DFT results

| Crystal | Symmetry | Case | Functional | Remark | Result |
|---|---|---|---|---|---|
| Cu₄Sr₂GeP₃ | No. 115 | - | r²SCAN | - | cell length a 4.139 angstrom; c lattice constant 9.971 angstrom |
| Hf4CrN3 | P63/mmc | C substituting for N (site 2 of 2), 5.56% C | GGA-PBEsol | - | cell length a 3.156 angstrom; c lattice constant 24.36 angstrom; mean distance between the dopant and its 6 nearest neighbours 2.244 angstrom; per-atom volume change ΔV/V_0 0.215 % |
| Ti₂Si₅C₇ | No. 160 | N at the C position (site 6 of 7), with 3.57% nitrogen | r²SCAN | - | cell length a 3.138 angstrom; c lattice constant 54.55 angstrom; mean distance between the dopant and its 4 nearest neighbours 1.944 angstrom; per-atom volume change ΔV/V_0 -0.309 % |
| tetragonal silver gallium sulfide | - | I at the S position, 1 out of 16 | GGA-PBEsol | - | cell length a 5.691 angstrom; c lattice constant 10.74 angstrom; mean distance between the dopant and its 4 nearest neighbours 2.834 angstrom; per-atom volume change ΔV/V_0 3.896 % |
| Al₄NiY₂Si₂ | No. 139 | - | r²SCAN | - | cell length a 4.100 angstrom; c lattice constant 19.19 angstrom |
| MoCo2Ni | I-4m2 | - | r²SCAN | - | cell length a 3.594 angstrom; c lattice constant 7.238 angstrom; volumetric mass density 9.680 g/cm3; average nearest-neighbor distance ⟨d_NN⟩ 2.541 angstrom; shortest nearest-neighbor distance 2.541 angstrom |
| Ga₂In₆As₅Sb₃ | No. 8 | Sn at the Sb position (site 2 of 3), 1 out of 6 | r²SCAN | - | cell length a 28.75 angstrom; cell length b 4.337 angstrom; c lattice constant 7.574 angstrom; mean distance between the dopant and its 4 nearest neighbours 2.680 angstrom; per-atom volume change ΔV/V_0 -0.121 % |
| Sb₂AsS₂ | No. 12 | - | rVV10 | - | cell length a 11.00 angstrom; cell length b 4.041 angstrom; c lattice constant 12.72 angstrom |
| AlPtCa | No. 129 | - | r²SCAN | - | cell length a 4.233 angstrom; c lattice constant 7.037 angstrom; volumetric mass density 6.906 g/cm3; average nearest-neighbor distance ⟨d_NN⟩ 2.744 angstrom; shortest nearest-neighbor distance 2.526 angstrom |
| GaInAgLa | No. 216 | Cd at the In position, with 25% cadmium | r²SCAN | doubtful: the k-mesh, or the interpolation on it, may be too coarse | cell length a 7.164 angstrom; mean distance between the dopant and its 8 nearest neighbours 3.092 angstrom; per-atom volume change ΔV/V_0 -0.980 % |
| MgCd2STe2 | Imm2 | - | HSE | - | cell length a 4.437 angstrom; cell length b 13.38 angstrom; c lattice constant 6.234 angstrom; volumetric mass density 4.814 g/cm3; average nearest-neighbor distance ⟨d_NN⟩ 2.628 angstrom; shortest nearest-neighbor distance 2.517 angstrom |
| ZnPd₄Sc₅ | No. 123 | - | r²SCAN | - | cell length a 3.293 angstrom; c lattice constant 16.58 angstrom |
| Sr2BiI | R-3m | - | HSE | - | cell length a 4.925 angstrom; c lattice constant 23.72 angstrom; volumetric mass density 5.109 g/cm3; average nearest-neighbor distance ⟨d_NN⟩ 3.387 angstrom; shortest nearest-neighbor distance 3.303 angstrom |
| L12 Fe3Ga | Pm-3m | Ru substituting for Fe, 1 in 24 | GGA-PBEsol | - | cell length a 3.611 angstrom; mean distance between the dopant and its 12 nearest neighbours 2.586 angstrom; per-atom volume change ΔV/V_0 1.072 % |
| V6MoAl | Amm2 | Si substituting for Al, 1 in 4 | r²SCAN | - | cell length a 4.216 angstrom; cell length b 6.056 angstrom; c lattice constant 8.524 angstrom; mean distance between the dopant and its 14 nearest neighbours 2.763 angstrom; per-atom volume change ΔV/V_0 -0.714 % |
| Sc3PdAl3Si2 | P31m | As substituting for Si, 1 in 6 | r²SCAN | - | cell length a 6.634 angstrom; c lattice constant 4.045 angstrom; mean distance between the dopant and its 9 nearest neighbours 2.784 angstrom; per-atom volume change ΔV/V_0 0.381 % |